Simulation summary

## Na₄Ag₂SbAs (Amm2, no. 38)
DFT-LDA results
remark: doubtful: it includes the strain energy of another functional's geometry
energy of mixing from Na2AgSb and Na2AgAs in the Cmcm structure: 4.543 meV/atom